Calculated properties

Zn11VO12 (space group R3) by DFT-r2SCAN => shear modulus G 39 GPa, elastic modulus 107 GPa
Y3ScAl4O12 (space group Pm) by DFT-r2SCAN => shear modulus G 125 GPa, elastic modulus 313 GPa
SrO2 (space group Pna21) by DFT-r2SCAN => shear modulus G 33 GPa, elastic modulus 85 GPa
Sc$_2$TiTa$_2$Si$_4$ (space group Pnma) by DFT-r2SCAN => shear modulus G 102 GPa, elastic modulus 250 GPa
KInF3 (space group P21/c) by r2SCAN+rVV10 => shear modulus G 11 GPa, elastic modulus 31 GPa
AgNiF$_6$ (space group P$\bar{1}$) by r2SCAN+U+rVV10 => shear modulus G 21 GPa, elastic modulus 56 GPa
K$_2$TaSe$_2$ (space group P6$_3$/mmc) by r2SCAN+rVV10 => shear modulus G 10 GPa, elastic modulus 27 GPa
Pt$_2$GaSi$_3$ (space group R3m) by DFT-r2SCAN => shear modulus G 34 GPa, elastic modulus 96 GPa
Ba$_2$Y$_2$Sc$_6$In$_4$O$_3$ (space group I4/mmm) by DFT-r2SCAN => shear modulus G 35 GPa, elastic modulus 86 GPa
Mg$_2$Cu$_3$Ga (space group P4$_1$32) by DFT-r2SCAN => shear modulus G 66 GPa, elastic modulus 163 GPa
Ti$_7$Pt$_8$ZnSi$_8$ (space group F$\bar{4}$3m) by DFT-r2SCAN => shear modulus G 44 GPa, elastic modulus 122 GPa
K$_2$Ca(SO$_4$)$_2$ (space group R$\bar{3}$m) by DFT-r2SCAN => shear modulus G 26 GPa, elastic modulus 68 GPa